Simulation summary

* TaNbC2 in R-3m: DFT (PBEsol) shear modulus 226 GPa, Young's modulus 552 GPa
* ordered Cd0.2Zn0.8O (110) surface in Cmc2_1: DFT (r2SCAN) surface energy 1.09 J/m2
* Hf2Sc3Sb3 in P6_3/mcm: r2SCAN+rVV10 formation energy -0.84 eV/atom
* Al2SiS in I-42d: hybrid DFT (HSE06) calculated band gap 1.75 eV